Simulation summary

Crystal & Symmetry & Method & Result \\
\hline
Ni6Co3S8 (nickel cobalt sulfide) & R-3m, no. 166 & GGA-PBE & crystal density 5.29 g/cm3; formation energy with respect to competing phases 10 meV/atom; E_coh per atom 4.42 eV per atom; D(E_F) 0.74 per eV per atom \\
Cd2SbO6P & Cmc21, no. 36 & r²SCAN & calculated minimum direct band gap 3.12 eV \\